Formula; Case; Theory; Remark; Result
hafnon (hafnium(IV) silicate); La–vacancy defect pair (La_Hf–v_O), q = 0, S = 1/2, approximate Cs symmetry; PBEsol on HSE06 geometries; this charge is never the stable one; "total hafnium spin population 0.07 electrons; total lanthanum spin population 0.08 electrons; total oxygen spin population 0.33 electrons; total silicon spin population 0.52 electrons"
layered hexagonal (held flat) GaN with Ca on 8.33% of the cation sites and Si on 8.33% of the cation sites; clamped to the wurtzite phase's (0001) plane at +2% biaxial strain, one quasi-random Ga40Ca4Si4N48 cell; LDA; not checked against measurements; "unit-cell edge length a 3.240 Å; lattice constant c 4.756 Å"